Calculated properties

crystal & space group & case & experiment & theory & result \\
\hline
GaBa₃Ge₃ & Imm2, orthorhombic & - & - & DFT-r2SCAN & resistivity at 300 K 130.0 μΩ cm \\
L12 Pt₃Ti & - & - & - & HSE06 + SOC & undoped carriers of each sign (300 K) 6.8e+20 per cm³; undoped carriers of each sign (600 K) 7.5e+20 per cm³; undoped carriers of each sign (900 K) 8.8e+20 per cm³ \\
Sr₂NiB₂O₆ & C2/m, monoclinic & T = 600 K & - & r2SCAN+U & cubic forces at classical thermal displacements percent of harmonic 20; four phonon percent of heat carrying phonons scattering 14; tunnelling percent of conductivity 21 \\
monoclinic NiMg₂H₄ & - & - & - & DFT-r2SCAN & electronic permittivity 6.69; ionic permittivity 9.78; refractive index 2.59; birefringence 0.019; reflectance below the gap 0.196; electronic polarisability 10.4 Å³ per formula unit \\
Cr₃Al₂CuS₈ & R3m, rhombohedral & T = 600 K & - & DFT-r2SCAN & lattice thermal conductivity 5.4 W/(m K); isotopically pure lattice thermal conductivity 5.5 W/(m K); lattice thermal conductivity in 100 nm grains 2.9 W/(m K); lattice thermal diffusivity 2.4 mm²/s; isochoric heat capacity 2.28 MJ/(m³ K); heat capacity weighted anharmonic linewidth percent of frequency 2.0 \\
RhFeZnO₄ & Imma, orthorhombic & T = 300 K & - & r2SCAN+U & median free path (heat carriers) 170 nm; median speed (heat carriers) 3.1 km/s; median lifetime (heat carriers) 45 ps \\
HfTaVO6 & P42nm & - & - & r2SCAN+U & rms displacement along one axis at 298 K (Hf) 0.063 Å; rms displacement along one axis at 298 K (Ta) 0.060 Å; rms displacement along one axis at 298 K (V) 0.060 Å; rms displacement along one axis at 298 K (O) 0.076 Å \\
SnGaBaH & P3m1, trigonal & T = 300 K & - & DFT-r2SCAN & lattice thermal conductivity within one 100 nm grain (a) 6.0 W/(m K); lattice thermal conductivity within one 100 nm grain (b) 6.0 W/(m K); lattice thermal conductivity within one 100 nm grain (c) 3.7 W/(m K) \\
Fe₆GeSi & P4/mmm, tetragonal & - & - & DFT-r2SCAN & highest mode slope 3.9 cm-1/GPa; highest mode Gruneisen parameter 1.68; bulk modulus 147 GPa \\
BaGaSb & P3m1 & - & - & r2SCAN and r2SCAN+rVV10 & static dielectric constant 26.2 \\
Mo₂InCuO₈ & C2/c, monoclinic & - & - & HSE06 + SOC & undoped Seebeck coefficient (600 K) -329 μV/K; undoped Seebeck coefficient (900 K) -253 μV/K \\
NbO₂ & P1̄, triclinic & - & NbO2 (low-temperature phase (distorted rutile), I41/a): Debye temperature = 596 K (from elastic constants) & DFT-r2SCAN & mean phonon frequency 365 cm-1; Debye temperature of the mean phonon frequency 700 K; widest phonon gap 16 cm-1; zero point energy 67.9 meV/atom; isochoric specific heat at 298 K 0.455 J/(g K) \\
Ba₄Sb₂O & I4mm, tetragonal & - & - & r2SCAN and r2SCAN+rVV10 & highest polar longitudinal frequency 260 cm-1 \\
InGdBa₃S₆ & R3̄c, rhombohedral & - & - & r2SCAN+rVV10 & mean phonon frequency (Ba) 88 cm-1; mean phonon frequency (Gd) 108 cm-1; mean phonon frequency (In) 126 cm-1; mean phonon frequency (S) 209 cm-1 \\
Al₂GaN₃ & Cc, monoclinic & T = 600 K & - & DFT-r2SCAN & frequency below which heat is carried in 100 nm grains (50%) 146 cm-1; frequency below which heat is carried in 100 nm grains (90%) 371 cm-1 \\
GaScBa₂S₅ & Cmc2₁, orthorhombic & - & - & r2SCAN+rVV10 and r2SCAN & strongest Raman line 378 cm-1; strongest Raman line percent of area 10; strongest Raman line efficiency 150 ×10⁻⁹ per cm per sr; total Raman efficiency 1500 ×10⁻⁹ per cm per sr; mean electronic permittivity 5.36 \\